Compound & Case & Method & Remark & Result \\
\hline
Hf$_{2}$Si$_{2}$O$_{5}$N$_{2}$ (amorphous) & reaction Hf-O + NH3 → Hf-NH2 + H-O of one molecule with one Hf-O bond, at one 1.89 Å bond picked as typical, with the attacked Hf bonded to 3 O and 2 N, and the leaving O to 1 Si and 1 Hf at an angle of 157° to the bond & r²SCAN+rVV10 & a learned potential made the glass; the attacked bond doesn't fully break & zero-point energy correction to the transition-state energy relative to the free gas and the empty glass 0.06 eV; ΔZPE of reaction (vs. free molecule + bare glass) 0.06 eV \\
InGaZnO$_{4}$ (amorphous) & reaction Zn-O + NH3 → Zn-NH2 + H-O of one molecule with one Zn-O bond, at one 1.95 Å bond picked for a low transition state and for a low product, with the attacked Zn bonded to 4 O, and the leaving O to 2 Zn, 1 Ga and 1 In at angles of 90°, 104° and 157° to the bond & r²SCAN+rVV10 & a learned potential made the glass; other bonds change too; rough, as the saddle's unstable mode wasn't resolved; the attacked bond doesn't fully break; a higher saddle may lie on the way & zero-point energy correction to the transition-state energy relative to the free gas and the empty glass 0.09 eV \\
Al$_{3}$O$_{3}$N (amorphous) & reaction Al-O + NH3 → Al-NH2 + H-O of one molecule with one Al-O bond, a single 1.77 Å bond taken as typical, Al under attack has 3 Al–O and 1 Al–N bonds, leaving O bridges 3 Al with angles of 112° and 114° to the attacked bond & r²SCAN+rVV10 & a learned potential made the glass; other bonds change too; the attacked bond doesn't fully break; a higher saddle may lie on the way & zero-point energy correction to the transition-state energy relative to the free gas and the empty glass 0.12 eV \\
GeSe (amorphous) & reaction Ge-Ge + H2O → Ge-OH + H-Ge of one molecule with one Ge-Ge bond, one 2.65 Å bond screened for low saddle-point energy, nearest neighbours 2 Se plus 2 Ge for the attacked Ge and 2 Se plus 2 Ge for the leaving Ge, whose remaining bonds lie 99°, 108° and 140° from this one & r²SCAN+rVV10 & a learned potential made the glass; the highest of 2 saddles & zero-point energy correction to the transition-state energy relative to the free gas and the empty glass 0.04 eV \\
P2O5-SiO2 glass with an atomic ratio Si:P of 8:1 (model composition Si$_{32}$P$_{4}$O$_{74}$) & reaction P-O + HBr → P-Br + H-O of one molecule with one P-O bond, for cleavage of one 1.6 Å bond selected for a low transition-state energy, where the attacked P has 4 O neighbors and the departing O has 2 P neighbors, with an P–O–P angle of 133° & r²SCAN+rVV10 & the glass is a bond-switching model; other bonds change too; the highest of 2 saddles; rough, as the saddle's unstable mode wasn't resolved; a higher saddle may lie on the way & zero-point energy correction to the transition-state energy relative to the free gas and the empty glass 0.12 eV \\
amorphous HfAl2O5 & reaction Al-O + H2 → Al-H + H-O of one molecule with one Al-O bond, at one 1.73 Å bond picked for a low product, with the attacked Al bonded to 4 O, and the leaving O to 3 Al at angles of 116° and 125° to the bond & r²SCAN+rVV10 & a learned potential made the glass; the attacked bond doesn't fully break & zero-point energy correction to the transition-state energy relative to the free gas and the empty glass 0.12 eV \\
(101)-oriented alpha-cristobalite SiO$_{2}$ with a silanol number of 4.9 OH/nm2 (all single silanols) & reaction La-O-H* + ZnEt2 → La-O-ZnEt* + C2H6 (next cycle's ligand exchange; following O-H* + LaCp3 → O-La(C5H5)2* + CpH and then O-La(C5H5)2* + H2O → O-La(C5H5)(OH)* + CpH and then O-La(C5H5)(OH)* + H2O → O-La(OH)2* + CpH; the grafted La is bonded to two O and two OH of the surface), 1.63 nm² supercell & r²SCAN+rVV10 & the starting surface has a lower form & zero-point energy correction to the transition-state energy relative to the separated reactants -0.06 eV; ΔZPE (separated reactants → separated products) 0.06 eV \\
amorphous Si4O5N2 & reaction Si-O + H2 → Si-H + H-O of one molecule with one Si-O bond, at one 1.69 Å bond picked for a low transition state, with the attacked Si bonded to 3 N and 1 O, and the leaving O to 2 Si at an angle of 94° to the bond & r²SCAN+rVV10 & a learned potential made the glass; other bonds change too & zero-point energy correction to the transition-state energy relative to the free gas and the empty glass 0.15 eV \\
non-crystalline SiOₓ of composition x = 1.5 (Si$_{44}$O$_{66}$ cell) & reaction Si-O + HCl → Si-Cl + H-O of one molecule with one Si-O bond, cleavage of one 1.66 Å bond selected for a low-lying TS, attacked Si coordinated to 3 O and 1 Si, departing O to 2 Si, bond angle 121° at that O & r²SCAN+rVV10 & the glass is a bond-switching model; rough, as the saddle's unstable mode wasn't resolved; a higher saddle may lie on the way & zero-point energy correction to the transition-state energy relative to the free gas and the empty glass 0.12 eV \\
HfO$_{2}$ (amorphous) & reaction Hf-O + H2S → Hf-SH + H-O of one molecule with one Hf-O bond, one scissile bond of 2.12 Å selected for a low-lying transition state, with 7 O around the target Hf and 3 Hf around the leaving O, whose other bonds are at 103° and 141° to it & r²SCAN+rVV10 & a learned potential made the glass; other bonds change too; the attacked bond doesn't fully break; a higher saddle may lie on the way & zero-point energy correction to the transition-state energy relative to the free gas and the empty glass 0.04 eV \\